Simulation summary

Within r²SCAN, V3C2 (Cmcm) is found to have a cell volume per atom of 10 Å³ per atom.